Cu2Sb-type MnZnSb: calculated and measured properties

Density. Experiment gives 7.11 g/cm³ (ZrSiSe type, refined occupancies Mn 0.889, Zn 0.942, X-ray diffraction). Calculations give 7.59 g/cm³ with DFT-PBE, 7.36 g/cm³ with r2SCAN+rVV10 and 7.05 g/cm³ with DFT-r2SCAN.